[revPBE+D3] beta-silicon nitride (P6₃/m), carbon substituting for nitrogen (site 1 of 2), 1 in 24: net spin moment of the cell = 1 μB, largest spin moment on one atom = 0.677 μB
[rev-vdW-DF2] Mo₄SSeTe₆ (Pm), iron substituting for molybdenum (site 1 of 4), 1 in 8: net spin moment of the cell = 2.003 μB, largest spin moment on one atom = 1.875 μB
[DFT (PBE)] Ge₅SiN₈ (Pm), carbon substituting for nitrogen (site 2 of 8), 1 in 16: net spin moment of the cell = 1 μB, largest spin moment on one atom = 0.375 μB
[PBEsol+D3(BJ)] MgCdSe₂ (P3m1), antimony substituting for selenium (next to 3 Cd and 1 Mg), 1 in 18: net spin moment of the cell = 0.961 μB, largest spin moment on one atom = 0.195 μB
[DFT (r2SCAN)] PbCdTe2, neutral Te-on-Cd antisite in a sheet, 36-atom cell (remark: doubtful: the moment doesn't fit the electron count, so bands are partly filled on this k-mesh): net spin moment of the cell = 1 μB, largest spin moment on one atom = 0.142 μB
[DFT (PBEsol)] GaAl₄As₃Sb₂ (Cm), tin substituting for aluminum (site 4 of 4), 1 in 12 (remark: doubtful): net spin moment of the cell = 0.000 μB, largest spin moment on one atom = 0.000 μB
[DFT (PBEsol)] calcite-type iron borate, manganese substituting for iron, 1 in 8: net spin moment of the cell = 1.004 μB, largest spin moment on one atom = 3.821 μB
[DFT (PBEsol)] K2BrCl (P4/mmm), neutral Cl vacancy, 32-atom cell: net spin moment of the cell = 1 μB, largest spin moment on one atom = 0.014 μB